Simulation summary

VNi12Sb3 (P4/mmm, no. 123) | MACE-MPA-0 (machine-learned potential) | elastic stiffness c44 77.52 GPa | VRH Poisson's ratio 0.313
FeCo7Pd4 (P3m1, no. 156), Zn incorporated on the Co sublattice (site 1 of 7), doped with 14.3% zinc | OFR2 | electronic DOS in a window of about ±0.4 eV centered on the Fermi energy 0.905 states/eV per atom | spin polarization near the Fermi level -56.98 % | net magnetic moment of the simulation cell (spin only) 13.76 μ_B | highest spin magnetic moment among all atomic sites 2.659 μ_B
TiSTe (P2/m, no. 10), Se incorporated on the Te sublattice, 1 out of 8 | MACE-MPA-0 (machine-learned potential) (remark: doubtful: it includes the strain energy of another functional's geometry) | substitution energy E_sub -0.70 eV
TaWS4 (Pmma, no. 51) | HSE06+D3(BJ) | cell volume per atom 17.5 Å³ per atom
In3Ga4P3As4 (Cm), Si substituting for P (site 2 of 3), 1 in 9 | HSE06 (remark: doubtful) | substitution energy E_sub 2.15 eV
Cr4GeC2P (P-6m2, no. 187), S incorporated on the P sublattice, 1 out of 4 | PBEsol+DMFT | largest long-lived d-shell local moment in the paramagnetic state 1.009 μ_B | largest equal-time local magnetic moment of any d shell 2.168 μ_B
LaPtAs (P-6m2, no. 187), Ba incorporated on the La sublattice, 1 out of 12 | vdW-DF-C09 | electronic DOS in a window of about ±0.4 eV centered on the Fermi energy 0.376 states/eV per atom
In2Al5As7 (Cm, no. 8), neutral antisite In on the As sublattice (site 7 of 7), 42-atom supercell | LDA (remark: doubtful: the moment doesn't fit the electron count, so bands are partly filled on this k-mesh) | calculated largest energy gap near the Fermi level 0.481 eV | calculated highest occupied to lowest unoccupied eigenvalue gap 0.000 eV